An In dopant on a Sn site (In_{Sn}) in Ag1 Sn2 (space group Fm-3m) (site fraction 1/16) was studied in rev-vdW-DF2 (remark: doubtful: it includes the strain energy of another functional's geometry), where its substitution energy equals -0.12 eV.

A Ga dopant on an Al site (Ga_{Al}) (6-fold site) in Al3 N4 Y1 (space group C2/m) (site fraction 1/12) was studied in PBE, where its substitution energy equals 2.18 eV.

Within r2SCAN, a Zr dopant on a Ti site (Zr_{Ti}) (site 7 of 7) in ordered Hf0.125Ti0.875Si (space group Pm) (site fraction 1/14) is found to have a substitution energy of -0.10 eV.

A Cl dopant on a S site (Cl_{S}) (site 1 of 4) in Cd3 S4 Se2 Zn3 (space group P3m1) (site fraction 1/12) was studied in PET-OMat-S (machine-learned potential), where its substitution energy equals 0.18 eV.

Within PBE, a B dopant on a Si site (B_{Si}) (site 2 of 2) in ordered Ge0.5Si2.5N4 (space group I-4) (site fraction 1/10) is found to have a substitution energy of 2.47 eV.

A P dopant on a C site (P_{C}) (site 1 of 2) in ordered Si2.5Ge1.5C (space group Cm) (site fraction 1/6) was studied in PBEsol, where its substitution energy equals -1.74 eV.

A F dopant on an O site (F_{O}) in TiO2 (titanium(IV) oxide) (space group P3_121) (site fraction 1/18) was studied in r2SCAN (remark: doubtful: it includes the strain energy of another functional's geometry), where its substitution energy equals 0.74 eV.

A Ta dopant on a Mo site (Ta_{Mo}) in ordered W0.5Mo0.5Te2 (space group P-6m2) (site fraction 1/4) was studied in SevenNet-l3i5 (machine-learned potential) (remark: doubtful: it includes the strain energy of another functional's geometry), where its substitution energy equals 0.15 eV.

An Al dopant on a Ge site (Al_{Ge}) (site 1 of 5) in ordered Si1.75Ge1.25N4 (space group P1) (site fraction 1/5) was studied in MACE-MPA-0 (machine-learned potential), where its substitution energy equals -1.96 eV.

A Ti dopant on a Ca site (Ti_{Ca}) (8-fold site) in Ca2 Mg1 Si2 Sr1 (space group P2_1/c) (site fraction 1/8) was studied in r²SCAN+rVV10 (remark: doubtful: it includes the strain energy of another functional's geometry), where its substitution energy equals 1.64 eV.

An O dopant on a F site (O_{F}) in F1 H2 In1 (space group P4/mmm) (site fraction 1/8) was studied in LDA (remark: doubtful: it includes the strain energy of another functional's geometry), where its substitution energy equals 2.75 eV.

A Sb dopant on a S site (Sb_{S}) (next to 3 W) in S4 Ta1 W1 (space group P-6m2) (site fraction 1/16) was studied in optB88-vdW (remark: doubtful: it includes the strain energy of another functional's geometry), where its substitution energy equals 2.94 eV.

An In dopant on a Sn site (In_{Sn}) (next to 1 Ge and 3 Si) in ordered Sn0.5Ge0.25Si0.25 (space group R3m) (site fraction 1/14) was studied in r2SCAN (remark: doubtful: it includes the strain energy of another functional's geometry), where its substitution energy equals 0.21 eV.

A N dopant on a C site (N_{C}) (site 1 of 6) in C3 Mo1 Si2 (space group P3m1) (site fraction 1/24) was studied in PET-MAD-S 1.6 (machine-learned potential), where its substitution energy equals -1.62 eV.

Within r2SCAN, a Br dopant on a Se site (Br_{Se}) (site 2 of 3) in Pt1 Se1 Te1 (space group Cm) (site fraction 1/9) (remark: doubtful: it includes the strain energy of another functional's geometry) is found to have a substitution energy of 0.48 eV.

As substituting for N (next to 3 Ga and 1 Sc) in Ga2ScN3 (space group P63mc) (1 in 24) was studied in SevenNet-l3i5 (machine-learned potential), where its substitution energy equals 1.90 eV.

Within PBEsol, a Mg dopant on an Al site (Mg_{Al}) (site 1 of 4) in Al2 Ga1 N3 (space group P3m1) (site fraction 1/16) is found to have a substitution energy of 3.21 eV.

An O dopant on a N site (O_{N}) in Li4NH (lithium nitride hydride) (space group C2/c) (site fraction 1/4) was studied in r2SCAN, where its substitution energy equals -2.31 eV.

Within SevenNet-0 (machine-learned potential), C substituting for As (site 8 of 8) in Sc3B5As8 (space group Pm) (1 in 16) is found to have a substitution energy of 0.99 eV.

Within PBE, Zr substituting for Nb (site 2 of 2) in TaNb3Al12 (space group Pmmm) (1 in 6) is found to have a substitution energy of -0.05 eV.

An In dopant on a Zn site (In_{Zn}) in Cd2 Te3 Zn1 (space group P3m1) (site fraction 1/4) was studied in PBEsol, where its substitution energy equals 0.75 eV.

Zn substituting for Ga in GaBP2 (space group P3m1) (1 in 9) was studied in PBEsol, where its substitution energy equals 0.17 eV.

Within r²SCAN+D3(BJ)-ATM, Ga substituting for Si in TiMoSi (space group Ima2) (1 in 8) (remark: doubtful: it includes the strain energy of another functional's geometry) is found to have a substitution energy of 1.09 eV.

A B dopant on a Si site (B_{Si}) in ordered Ge0.875Si0.125 (space group R3) (site fraction 1/4) was studied in PBE (remark: doubtful: it includes the strain energy of another functional's geometry), where its substitution energy equals 0.73 eV.